DFT results

crystal; case; theory; remark; product-state energy with the free molecule plus empty glass as the zero of energy (negative = more stable) [eV]
SiOCN (amorphous, 11 at% H, model formula Si40O40N18C10H14); reaction Si-C + HCl → Si-Cl + H-C of one molecule with one Si-C bond, at one 2.03 Å bond picked for a low transition state, with the attacked Si bonded to 1 O, 1 N and 2 C, and the leaving C to 4 Si at angles of 99°, 115° and 116° to the bond; r2SCAN on r2SCAN+rVV10 geometries; "the same calculation in r2SCAN+rVV10 missed its lab check on reaction energies; the glass is a bond-switching model"; 0.22